DFT results

[PBEsol ΔSCF on r²SCAN+rVV10 geometries] OH-terminated m-HfO2(-111) (terminal OH: 2.3 nm⁻², bridging OH: 2.3 nm⁻²), surface O atom (bonded to Hf, and to Hf of the adsorbate; accepting an H bond from O; level with the adsorbate-free surface's top heavy atom) beside the adsorbed product of the step O-Hf(C5H5)(NMe2)2* + O → O-Hf(C5H5)(NMe2)(NMeCH2)* + OH (earlier: HfCp(NMe2)3 binds at O-H and loses NMe2 as HNMe2), at a coverage of 0.76/nm² (remark: its lab check passed, but had no case like this; the product may have lower forms): binding energy Eb of the oxygen 1s level with respect to the vacuum level of the surface without adsorbates (calibrated to one measured line) = 534.78 eV, O 1s relative binding energy (substrate line set to zero) = -0.56 eV